CaRuSn, (100)-oriented film, thickness: approx. 9 Å, indexing: ordered cell, substitution: Sr for outermost Ca by rev-vdW-DF2 → vacuum work function 3.46 eV
TaIrZn₂ (F4̄3m), (110)-oriented surface, 13.1 Å thick film by DFT-PBEsol (remark: doubtful: the cells may differ in a second way, such as a distortion that only some of them made, so their differences needn't come from the stated change) → vacuum work function 4.78 eV
Sr₂P (Fd3̄m), (110)-oriented surface, 11.0 Å thick film by DFT-HSE06 → vacuum work function 2.74 eV
VB₃ (R3̄m), (112̄0)-oriented surface, 5.8 Å thick film by r²SCAN+D3(BJ) → vacuum work function 4.90 eV
HfTaNb (I4mm), (100)-oriented surface, 8.4 Å thick film by r²SCAN+SOC → vacuum work function 3.38 eV
Zr₃Ga₅ (Cmcm), (100)-oriented surface, 8.8 Å thick film by r²SCAN+SOC → vacuum work function 3.92 eV
WMo (P4/nmm), (100)-oriented surface, 6.7 Å thick film by DFT-r2SCAN → vacuum work function 4.81 eV
BaMgAu (P4/nmm), (101)-oriented surface, 7.9 Å thick film by DFT-PBEsol → vacuum work function 3.35 eV